{"compound": "Zr₄VN₄", "space_group": "I4/m", "method": "DFT (r2SCAN)", "Zr 4d orbital occupancy per atom": 2.6, "occupied Zr 4d band centre relative to EF [eV]": -3.72, "V 3d orbital occupancy per atom": 3.7, "occupied V 3d band centre relative to EF [eV]": -1.76, "N 2p orbital occupancy per atom": 4.1, "occupied N 2p band centre relative to EF [eV]": -5.28}
{"compound": "CaAu₄Bi₄", "space_group": "I4/m", "method": "r2SCAN+rVV10", "single-crystal elastic constant C11 [GPa]": 69.1, "single-crystal elastic constant C12 [GPa]": 35.7, "single-crystal elastic constant C13 [GPa]": 52.1, "single-crystal elastic constant C33 [GPa]": 97.8, "single-crystal elastic constant C44 [GPa]": 4.8, "single-crystal elastic constant C66 [GPa]": 14.6}
{"compound": "Cu(IO3)2", "space_group": "P21", "method": "DFT (r2SCAN)", "electron effective mass along b [mₑ]": 5.3, "electron effective mass along a [mₑ]": 9.6}
{"compound": "NaLi₂AsS₄", "space_group": "I-42m", "method": "r2SCAN + spin-orbit coupling", "spin splitting of the valence band [meV]": 20, "valence-band spin-splitting coefficient α [eV Å]": 0.14, "conduction-band spin splitting [meV]": 0.00}
{"compound": "Cs₄LaAc₃Se₈", "space_group": "R-3m", "method": "r2SCAN+rVV10", "average partial charge on cesium by Bader partitioning [e]": 0.78, "average partial charge on lanthanum by Bader partitioning [e]": 1.88, "average partial charge on actinium by Bader partitioning [e]": 2.01, "average partial charge on selenium by Bader partitioning [e]": -1.38}
{"compound": "TiNb₂Te₄Se₂", "space_group": "R3m", "method": "r2SCAN+rVV10", "fractional change in magnetic moment per fractional change in volume": 1.12, "K [GPa]": 31.7}
{"compound": "Ag₃In₂(AsO₄)₃", "space_group": "C2/c", "method": "DFT (r2SCAN)", "average partial charge on silver by Bader partitioning [e]": 0.73, "average partial charge on indium by Bader partitioning [e]": 2.06, "average partial charge on arsenic by Bader partitioning [e]": 2.81, "average partial charge on oxygen by Bader partitioning [e]": -1.23}
{"compound": "RbKMnBr4", "space_group": "P21/m", "method": "r2SCAN+U+rVV10", "electron effective mass [mₑ]": 0.45}